Computed values

At the r²SCAN level, a neutral Nb vacancy (14-fold site) in NbCo2Sn (Pmma) (32-atom cell) (remark: doubtful) shows a density of states N(E) averaged over approximately E_F ± 0.4 eV of 0.220 states/eV per atom, an electron spin polarization in an energy window around E_F of 84.98 %, a net spin magnetisation per cell of 19 Bohr magnetons and a maximum local spin moment of 1.340 Bohr magnetons.
At the TPSS level, Sn substituting for Nb in C15 NbCr2 (Fd-3m) (1 in 8) shows a density of states N(E) averaged over approximately E_F ± 0.4 eV of 0.954 states/eV per atom.